DFT results

Formula & Case & Method & Remark & Result \\
\hline
zincblende SiC & Be dopant on a Si site (Be_Si), 3C polytype, charge 0, spin 1, about C2v symmetry, nucleus: C with 3 Si at 1.87 Å and 1 Be at 2.11 Å, with the most spin, mean of 2 alike & DD-PBE0 on HSE06 geometries & - & isotropic ¹³C hyperfine coupling a 25.2 MHz; axial ¹³C hyperfine coupling b (A∥ = a + 2b) 20.2 MHz; net spin on the atom (in its Voronoi cell) 0.444 electrons \\
cubic diamond (C) & complex of substitutional Be and substitutional Sn (Be_C–Sn_C), charge +1, spin 1/2, about Cs symmetry, nucleus: C with 4 C at 1.52 to 1.55 Å, 2.37 Å from the atom with the most spin, mean of 4 alike & r²SCAN on HSE06 geometries & in a test radical the isotropic part was over 25% off the all-electron value & isotropic ¹³C hyperfine coupling a 9.08 MHz; axial ¹³C hyperfine coupling b (A∥ = a + 2b) 2.99 MHz \\